Simulation summary

Compound & Symmetry & Case & Method & Remark & Result \\
\hline
Si-site vacancy close to the interface of a HfO₂/SiO₂ bilayer on Si(110) & - & 4.4 Å into the Si from interface 4, the lower (110) face of Si against SiO2, at a site bonded to 4 Si & HSE06 & one site in one model & net spin moment, q = -1 1 μ_B; shortest Si-Si distance across the vacancy in charge state -1 2.70 Å; maximum Hirshfeld spin moment on a single atom (Si), charge state -1 0.41 μ_B \\
α-aluminum oxide & - & Si_Al center, net spin 1 μB at charge 0 and 0 μB at charge -1, in a metastable form at charge 0 & HISS & it has rearranged away from the named sites; one charge is never the lowest (negative U); such values missed their lab check & full width at half maximum of the emission band at 0 K for hole capture at charge -1 0.89 eV \\
reduction [TiF₆]²⁻ + e⁻ = [TiF₆]³⁻ in aqueous solution & - & - & ωB97M-V/C-PCM//B3LYP-D4 with no outer waters and a literature proton hydration energy & the same calculation in ωB97M-V/SMD missed its lab check & standard half-cell reduction potential versus SHE -1.53 V \\
hydroxylated (0001) slab of hexagonal La₂O₃ (OH coverage: 10.0 nm⁻²) & - & surface O atom (bonded to 3 La, and to Al of the adsorbate; 0.8 Å below the adsorbate-free surface's top heavy atom) beside the adsorbed product of the step O-AlEt2* + H2O → O-AlEt(OH)* + C2H6 (earlier: AlEt3 monomer binds at O-H and loses Et as C2H6), coverage 0.83 per nm² & r²SCAN on r²SCAN+rVV10 geometries & one of several forms of this termination; the surface is metastable, as it has a lower form; the product may have lower forms & ground-state q_Bader(O) -1.52 e \\
6-layer WS₂ with stacking order AbA-CaC-AbA-BcB-AbA-BcB & - & sites lettered from the bottom, anions in capitals & r²SCAN+rVV10 & - & vdW gap d_vdW between layers 1 and 2 from the bottom (atomic plane to atomic plane) 3.133 Å; vdW gap d_vdW between layers 2 and 3 from the bottom (atomic plane to atomic plane) 3.121 Å; vdW gap d_vdW between layers 3 and 4 from the bottom (atomic plane to atomic plane) 3.119 Å; vdW gap d_vdW between layers 4 and 5 from the bottom (atomic plane to atomic plane) 3.121 Å; vdW gap d_vdW between layers 5 and 6 from the bottom (atomic plane to atomic plane) 3.132 Å \\
ordered In₀.₂₅Al₀.₇₅As & P-43m & Zr_Al center, an ordered alloy, in the growth that favours it most, with chemical potentials relative to the elements of -1.89 eV for Zr and -0.47 eV for Al & r²SCAN with HSE06 band edges + a polaron self-interaction correction & not checked against measurements & formation energy at the VBM for charge state 0 2.33 eV \\
Si-O bond breaking by H2O, with assistance from H₃PO₄, in the water-solvated SiF₃-OSiF₃ cluster model of SiO₂ & - & 3 further explicit waters, etchant at 1 mol/L, associative path & r²SCAN-D4/SMD//B3LYP-D4 & this method missed its lab check & largest free energy barrier at 25 °C measured from the reactants or any preceding minimum 29.9 kJ mol⁻¹; log10 of the per-bond transition state theory rate in s⁻¹ at 25 °C in 1 M etchant 7.5 \\
MgAl2O4 spinel & Fd-3m & Ce on Mg's site & DD-RSH-CAM & not checked against measurements & highest stable charge state 2 e; q_min (lowest stable charge state) 0.00 e \\
wurtzite Al₀.₈₆Sc₀.₁₄N(0001) capacitor with Mo-terminated MoN(0001) electrodes under short-circuit boundary conditions & - & 8 cation planes thick, ordered alloy with zigzag chains of the rarer cation, NiAs-type MoN strained to fit the film, abrupt single-domain model, at the interface that the polarization points away from & r²SCAN+rVV10 & not checked against measurements & area-normalised count of contacts from film scandium to electrode molybdenum 6.6 per nm²; minimum distance between Sc in the film and Mo in the electrode 2.92 Å; mean separation of film Sc and electrode Mo atoms in contact across the interface 3.18 Å \\
a-In-Zn-O (cation ratio In:Zn = 1:5) & - & O atom (bonded to 4 Zn; 3.32 Å from the defect) at an O vacancy with one H 2.6 Å away (charge +1; as H on metal; the missing O was bonded to 1 In and 3 Zn; the metals nearest to the vacant site are Zn at 2.4 Å, Zn at 2.6 Å, Zn at 2.7 Å, In at 2.9 Å and Zn at 3.1 Å) & r²SCAN & not checked against measurements; a learned potential made the glass; includes a lasting rearrangement of the glass; without the cell's charged background, about 0.2 eV higher per unit of positive charge; with the core hole its sign may differ & initial-state ΔBE(O 1s) vs. the O mean in the defect-free film 0.11 eV; O 1s BE shift (initial state only, same atom, defective minus pristine) 0.28 eV \\
bare Al(111) & - & Cl atom (in Cl3Ti; bonded to Ti, and to Al of the surface; one of 2 alike) of the adsorbed product of the step TiCl4 → TiCl3* + Cl*, coverage 0.91 per nm² & r²SCAN+rVV10 & the product may have lower forms & Cl-Ti bond distance 2.33 Å; adsorbate–surface Cl–Al bond length 2.55 Å; height relative to the topmost heavy atom of the surface before adsorption 2.7 Å \\
bare anatase TiO2(101) & - & O atom (bonded to N) of intact adsorbed N2O, coverage 0.86 per nm² & HSE06 ΔSCF on r²SCAN+rVV10 geometries & not checked against measurements; less sure, as electrons probably drifted into a level that the hole pulls down & ΔBE(O 1s) vs. O bonded to N in N₂O(g) -0.88 eV \\
low-density non-crystalline InGaZnO₄ (mass density 5.53 g/cm³) & - & O atom (bonded to 1 In and 2 Ga; 3.04 Å from the defect) at an O vacancy with one H 2.7 Å away (charge -1; as H on metal; the missing O was bonded to 1 Ga and 2 Zn; the metals nearest to the vacant site are Ga at 1.4 Å, Zn at 1.8 Å, Ga at 2.9 Å, Zn at 3.4 Å and Ga at 3.7 Å) & r²SCAN & not checked against measurements; a learned potential made the glass; metals trap two of the electrons, and in HSE06 such forms are almost never as stable as charge +1; without the cell's charged background, about 0.2 eV higher per unit of positive charge; with the core hole its sign may differ & initial-state ΔBE(O 1s) vs. the O mean in the defect-free film 0.02 eV; O 1s BE shift (initial state only, same atom, defective minus pristine) 0.10 eV \\
CoSi (cobalt monosilicide) & P2₁3 & diffusion of interstitial He & r²SCAN+rVV10 + harmonic transition-state theory on rescaled r²SCAN geometries and vibrations & not checked against measurements; most of the impurity would be trapped at vacancies, so a measured diffusivity would be lower & log₁₀[D(100 °C)/(m² s⁻¹)] -10.9; log₁₀[D(400 °C)/(m² s⁻¹)] -9.2; log₁₀[D(800 °C)/(m² s⁻¹)] -8.5; activation energy for diffusion from the Arrhenius slope at 400 °C 0.27 eV; log₁₀ of the diffusivity prefactor in m²/s at 400 °C -7.2 \\
bare β-Si3N4(0001) & - & C atom (bonded to 2 F and C, and to Si of the surface) of intact adsorbed hexafluorobutadiene, coverage 0.67 per nm² & r²SCAN+rVV10 & the surface is metastable, as it has a lower form; at best metastable, as a reacted form is lower & shortest C–F bond length 1.36 Å; maximum bond distance r_max(C–F) 1.39 Å; bonded C–C distance 1.60 Å; adsorbate–surface C–Si bond length 1.96 Å; height relative to the topmost heavy atom of the surface before adsorption 1.3 Å \\
clean wz-ZnO(10-10) surface & - & ordered monolayer of the carboxylic acid C19H38O2 (R-COOH → RCOO* + H*, R = octadecyl, H* on a surface anion), 3.98 molecules per nm², 2 per cell & optB88-vdW on rev-vdW-DF2 geometries & this kind of calculation missed its lab check; such changes were mostly too negative & ΔWF upon coating (vacuum-level offset, band bending not included) -0.66 eV \\
a bilayer of PtSSe (S-Pt-Se from the bottom) on PtSe2 in AbC AbC stacking & - & sites lettered from the bottom, anions in capitals, strained to a common lattice & optB86b-vdW & not checked against measurements & electrostatic potential jump from the vacuum below to the vacuum above 399.7 mV; rigid-layer shear mode frequency 28.8 cm-1; wavenumber of the rigid-layer breathing mode 28.3 cm-1 \\
one Na atom on free-standing monolayer graphene with a single C vacancy at 4% biaxial stretching & - & - & HSE06+rVV10 on r²SCAN+rVV10 geometries & not checked against measurements & penetration barrier through the sheet from the landing site 3.93 eV \\
ferroelectric Pca21-phase HfO₂ with uncompensated V_O (3.12% of O sites) & - & clamped to the polar phase's (001) plane at -2% biaxial strain, in its own lowest orientation, Hf32O62 cell & r²SCAN & not checked against measurements & min(apc, bpc, cpc) 4.927 Å; pseudocubic lattice parameter bpc, with apc ≤ bpc ≤ cpc 5.140 Å; largest of the three pseudocubic cell lengths 5.257 Å \\
Ta₂N (ditantalum nitride) & P-31m & diffusion of interstitial Fe & r²SCAN & not checked against measurements & migration barrier within the (001) plane 1.45 eV; upper bound on the 3D migration barrier 2.03 eV; transition-state solution energy of Fe, highest saddle, vs. elemental bulk Fe 6.31 eV \\
reaction MoHCp2* → MoH(Cp)* + (Cp)* on Mo/Si-terminated tetragonal MoSi2(110) & - & - & RPBE//rev-vdW-DF2 & this method puts whole depositions too far uphill & ΔE of reaction with adsorbates at infinite separation -0.60 eV \\
P at the Σ17 (410)[001] symmetric tilt grain boundary in fcc Cu & - & 1.26 solute atoms per nm² & RPBE & the same calculation in r2SCAN missed its lab check & segregation energy at the most favorable segregation site, referenced to the lowest-energy bulk Cu site (negative means segregation is favorable) -0.67 eV \\
wurtzite gallium nitride & P6₃mc & Ca_Ga-Zn_Ga complex, in its lowest form at each charge & r²SCAN & not checked against measurements & lowest principal value of the elastic dipole tensor for q = -1, EF = E_VBM (positive = expansive) 12.8 eV; elastic dipole P_mid (intermediate eigenvalue, positive for outward expansion of the crystal), charge -1, EF = VBM 15.5 eV; largest principal elastic dipole component, q = -1, Fermi level referenced to and set at the VBM (positive sign for lattice dilation) 15.7 eV \\
SnO₂ (amorphous) & - & reaction Sn-O + HBr → Sn-Br + H-O of one molecule with one Sn-O bond, at one 2.05 Å bond picked as typical, with the attacked Sn bonded to 6 O, and the leaving O to 3 Sn at angles of 102° and 130° to the bond & r²SCAN on r²SCAN+rVV10 geometries & not checked against measurements; a learned potential made the glass; other bonds change too; the search is unsure in glasses with a metal; includes a lasting rearrangement of the glass & energy of the molecular precursor state relative to the gas-phase molecule plus the empty glass 5.30 eV \\